Simulation summary

cubic Ba<sub>2</sub>OsAlO<sub>6</sub> (space group Fm-3m) by HSE06 (remark: not the ground state) → theoretical band gap 1.76 eV
NbMoS2Se2 (space group P-6m2), +3% biaxial strain in the (0001) plane, other dimensions held by rev-vdW-DF2 → theoretical band gap 0.00 eV